Calculated properties

(101) facet of SiO2 (α-cristobalite) terminated by NH2 at an areal density of 4.9 nm⁻², band of the N-H stretch of weakly hydrogen-bonded NH2 bonded to Hf and Si (one mode per cell) at the reacting site after the step N-H* + Hf(NEtMe)4 → N-Hf(NEtMe)3* + HNEtMe, simulation cell of 1.6 nm²
functional: rev-vdW-DF2
remark: one of several forms of this termination; the product may have lower forms
mean length of the bonds involved in the stretch: 1.040 Å

β-Si3N4(0001) with 6.0 NH2 and 6.0 NH per nm², band of the symmetric N-H stretch of weakly hydrogen-bonded NH2 bonded to Si (one mode per cell) at the reacting site before the step N-H* + SiH2I2 → N-SiH2I* + HI, 1.5 nm² cell
functional: rev-vdW-DF2
mean length of the bonds involved in the stretch: 1.021 Å

H/Si(100)-(2×1) at 1 ML coverage (one H on each dimerized Si), band of the symmetric C-H stretch of CH2 bonded to C and Si (mixed with the symmetric C-H stretch of CH2 bonded to two C; one mode per cell) at the reacting site after the step Si-H* + Si(nPr)Cl3 → Si-Si(nPr)Cl2* + HCl, simulation cell of 1.2 nm²
functional: r²SCAN+rVV10
remark: the product may have lower forms
mean length of the bonds involved in the stretch: 1.099 Å
longitudinal Cartesian force constant between the bonded atoms: 28.9 eV/Å²
weight of the assigned motion in the band: 57 %